Computed values

vdW-DF predicts that the (110) facet of cubic Sr-La-Ag-In compound SrLaAgIn (space group F4̄3m) (5.5 Å thick layer) (remark: doubtful: it includes the strain energy of another functional's geometry) has a surface energy of 0.71 J/m^2.